DFT results

With HSE06, we obtain for ordered Cs0.5Li2.5Bi (P3m1) a heat of formation of -0.56 eV atom⁻¹.
With LDA, we obtain for FeInLa2O6 (R-3) (remark: not the ground state; doubtful: it includes the strain energy of another functional's geometry) a heat of formation of -2.66 eV atom⁻¹.
With MS-PBEl, we obtain for Ta2ScLuO8 (P2) a heat of formation of -3.14 eV atom⁻¹.
Calculations on BeGePAs (Cc) with MS-PBEl yield a heat of formation of -0.28 eV atom⁻¹.
With PBEsol, we obtain for Zr2Hf2O (P4/mmm) a heat of formation of -1.15 eV atom⁻¹.
Calculations on CBiO3 (R-3m) with r2SCAN+D3(BJ) yield a heat of formation of -1.34 eV atom⁻¹.
Calculations on Cu2MgSiS2Se2 (Fmm2) with r2SCAN yield a heat of formation of -0.75 eV atom⁻¹.
With r2SCAN, we obtain for ZrSi3C4 (P-4m2) a heat of formation of -0.17 eV atom⁻¹.
Calculations on YAu2Al3 (P6/mmm) with r2SCAN yield a heat of formation of -0.66 eV atom⁻¹.
With PBEsol, we obtain for InLaS2 (P63/mmc) a heat of formation of -1.41 eV atom⁻¹.
With MS1, we obtain for CaAg2S2 (I4/mmm) a heat of formation of -0.72 eV atom⁻¹.
Calculations on CdIn2GeAs4 (I-42m) with PBEsol yield a heat of formation of -0.12 eV atom⁻¹.